First-principles data

compound & symmetry & case & theory & result \\
\hline
Bi2Mg2Te5 & P-3m1 & carriers: electrons, per-atom: 0.1 & r²SCAN & SC transition temperature (r2SCAN, electron-doped, 0.1 e⁻/atom) 8.7 K; superconducting critical temperature Tc at an electron doping of 0.1 per atom (anisotropic theory, r2SCAN) 8.8 K; electron-phonon coupling strength calculated with r2SCAN for 0.1 added electrons per atom 1.85; α²F-weighted log-average phonon energy from r2SCAN with 0.1 excess electrons per atom 4.6 meV \\
MnTiN2 & I-42d & (102) surface & r²SCAN & E_surf 2.00 J m-2 \\
orthorhombic IrSc₃ & Cmcm & - & optB86b-vdW & atomic volume 20.8 Å³/atom \\
orthorhombic BeGeP₂ & Pmma & - & HSE06 & calculated energy gap 0.20 eV \\
monoclinic SnGa₂ZnN₄ & Pc & - & HSE06 & atomic volume 12.3 Å³/atom \\
CuCl2 & Pnnm & - & r²SCAN+rVV10 & calculated energy gap 1.13 eV \\
cubic Ti₄Hg₃SrO₁₂ & Im-3 & - & Meep, on r²SCAN with the gap of HSE06 & efficiency of one zone of a flat lens at a wavelength of 532 nm 69 % \\
NiCoO3 & P-1 & - & r²SCAN+U & calculated Eg^dir 1.06 eV \\